Calculated properties

crystal & system & theory & remark & result \\
\hline
hydroxylated monoclinic HfO$_{2}$($\bar{1}$11) surface with terminal and bridging OH densities of 2.3 and 2.3 nm⁻², respectively & reaction O-H* + VO(OiPr)3 → O-VO(OiPr)2* + iPrOH (first ligand exchange), surface cell area 1.31 nm² & ωB97M-V//r²SCAN+rVV10 & not checked against measurements; includes a rearrangement after desorption & ΔE$_{des}$ of the gaseous product -0.38 eV \\
hydroxylated bixbyite Y$_{2}$O$_{3}$(111) surface with a bridging OH density of 3.1 nm⁻² & reaction O-H* + O-Y(C5H5)2* → (O)2Y(C5H5)* + CpH (later ligand exchange; following O-H* + YCp3 → O-Y(C5H5)2* + CpH; the grafted Y is bonded to one O and one OH of the surface), surface cell area 1.94 nm² & r²SCAN+rVV10 & not checked against measurements; includes a rearrangement after desorption & ΔE$_{des}$ of the gaseous product -0.08 eV \\
amorphous SiO$_{2}$ with a surface OH concentration of 4.1 per nm² & reaction O-H* + O-Co(iPr-amd)* → (O)2Co* + HiPr-amd (later ligand exchange; following O-H* + Co(iPr-amd)2 → O-Co(iPr-amd)* + HiPr-amd; the grafted Co is bonded to one O of the surface; iPr-amd = N,N'-diisopropylacetamidinato), surface cell area 1.45 nm² & r²SCAN+rVV10 & not checked against measurements; may be largely strain; one patch of a glass that a learned potential made; the reference surface isn't in its lowest form & ΔE$_{des}$ of the gaseous product 2.31 eV \\
bare (0001) surface of hexagonal La$_{2}$O$_{3}$ & etch step *OH + *OH → *O + H2O(g) (H2O forming from OH and a neighbouring OH; once the site has reacted with 2 HBr), 1.20 nm² supercell & HSE06-D3(BJ)//r²SCAN+rVV10 & not checked against measurements; includes a rearrangement after desorption; the product is barely a minimum & E$_{des}$ of the gaseous product 0.47 eV \\
clean GaSb(110) surface & etch step *SbH2 + *SbH → *Sb + SbH3(g) (SbH3 forming from SbH2 and a neighbouring SbH; once the site has reacted with 3 HCl), 1.58 nm² supercell & r²SCAN+rVV10 & not checked against measurements; a better way to the gas may need less; includes a rearrangement after desorption; other bonds change too & E$_{des}$ of the gaseous product 0.62 eV \\
(10$\bar{1}$0) face of beta-Si$_{3}$N$_{4}$ carrying 4.5 NH$_{2}$ and 4.5 NH groups per square nanometer & etch step (*N)3SiF + HF(g) + NH3(g) → (*N)2SiF2 + *NH + NH3(g) (HF breaking the Si-N back bond, with NH3 as the proton's relay), 1.32 nm² supercell & r²SCAN+rVV10 & not checked against measurements; a better way to the gas may need less & E$_{des}$ of the gaseous product 0.45 eV \\
hydroxylated α-Al$_{2}$O$_{3}$(0001) surface bearing 15.3 bridging OH per nm² & reaction O-H* + As(NMe2)3 → O-As(NMe2)2* + HNMe2 (first ligand exchange), 1.37 nm² surface cell & rev-vdW-DF2//r²SCAN+rVV10 & not checked against measurements; includes a rearrangement after desorption & energy required to desorb the gaseous product -0.73 eV \\
silicon (100) surface in the 2×1 reconstruction with one fluorine atom at each end of every dimer & etch step (*Si)2(*SiF)SiF → the surface without it + SiF2(g) (SiF2 leaving, with its neighbour's F; doped with P; P in place of a subsurface Si, two bonds from the site), 1.18 nm² supercell & HSE06-D3(BJ)//r²SCAN+rVV10 & r2SCAN+rVV10 missed its lab check on desorption; for the first to leave a perfect terrace; for very heavy doping, and the dopant's effect is uncertain by about 0.1 eV; its electronic state is in doubt & E$_{des}$ of the gaseous product 0.33 eV \\
amorphous Ta2O5 with 4.7 OH per nm² & reaction O-H* + O-Ti(OiPr)3* → (O)2Ti(OiPr)2* + iPrOH (later ligand exchange; following O-H* + Ti(OiPr)4 → O-Ti(OiPr)3* + iPrOH; the grafted Ti is bonded to two O and one OH of the surface), 1.27 nm² cell & rev-vdW-DF2//r²SCAN+rVV10 & not checked against measurements; one patch of a glass that a learned potential made & ΔE$_{des}$ of the gaseous product 1.67 eV \\
AlOF in amorphous form & ligand transfer F* + BBr3 → Br* + BFBr2, which hands Br to a top Al atom (originally bonded to 4 F and 2 O), surface unit cell of 1.39 nm² & ωB97M-V//r²SCAN+rVV10 & not checked against measurements; includes a rearrangement after desorption; one site of one small amorphous model; the starting site has a lower form & energy change on desorption of the gaseous product -0.32 eV \\
H-capped InP(001)-2×2 & reaction Zn(CH3)2(g) + H* → ZnCH3* + CH4(g) (exchange with a surface group; the molecule's C atom bonds to the surface group's H atom, and the rest of the molecule stays on the surface) at a surface P atom, a single H on every dimer, surface cell of 1.39 nm² & r²SCAN+rVV10 & not checked against measurements & ΔE$_{des}$ of the gaseous product 0.14 eV \\
GaN(10$\bar{1}$0), otherwise clean, with a single Al in the closest top site of the same kind not bonded to the site & reaction NH3(g) + CH3* → NH2* + CH4(g) (exchange with a surface group; the molecule's H atom bonds to the surface group's C atom, and the rest of the molecule stays on the surface) at a surface Ga atom, co-adsorbed H on an adjacent N, slab supercell with 1.32 nm² surface area per side & ωB97M-V//r²SCAN+rVV10 & not checked against measurements; includes a rearrangement after desorption & ΔE$_{des}$ of the gaseous product -0.08 eV \\
Ta(110) with 0.8×10¹⁴ F/cm² on its terrace & etch step *TaF3 + *F → TaF4(g) (the Ta is an adatom, and takes F from the terrace), surface unit cell of 1.23 nm² & RPBE//r²SCAN+rVV10 & not checked against measurements; the open-shell product is less sure & energy change on desorption of the gaseous product 2.27 eV \\
rutile SnO$_{2}$(110), hydroxylated with 4.7 terminal OH/nm² and 4.7 bridging OH/nm² & reaction O-H* + TiCl4 → O-TiCl3* + HCl (first ligand exchange), surface cell area 1.29 nm² & rev-vdW-DF2//r²SCAN+rVV10 & not checked against measurements; includes a rearrangement after desorption; sensitive to the slab's thickness & ΔE$_{des}$ of the gaseous product 0.09 eV \\
α-AlF3(11-20) & ligand transfer F* + Hhfac → hfac* + HF, which hands hfac to a top Al atom (originally bonded to 5 F), 1.39 nm² cell & HSE06-D3(BJ)//r²SCAN+rVV10 & not checked against measurements; includes a rearrangement after desorption & energy change on desorption of the gaseous product -0.56 eV \\
H-terminated Si$_{0.5}$Ge$_{0.5}$(100)-(2×1) with one H per dimer atom & etch step (*Si)SiH3 + *Ge-H → *Si-*Ge + SiH4(g) (SiH4 leaving, with a neighbour's H; once the site has reacted with 2 H2), starting coordination of the Si site: 3 H at 1.48, 1.49, 1.49 Å + 1 Si at 2.35 Å, scissile bond 2.35 Å, A$_{cell}$ = 1.22 nm² & RPBE//r²SCAN+rVV10 & r2SCAN+rVV10 missed its lab check on desorption; a better way to the gas may need less; may include the relief of strain in an etched pit; one random arrangement of the alloy & E$_{des}$ of the gaseous product -0.48 eV \\